First-principles data

monoclinic Ni3Cu2Zn4 in C2/m by r2SCAN -> average QTAIM charge of Ni -0.22 e, average QTAIM charge of Cu -0.09 e, average QTAIM charge of Zn 0.21 e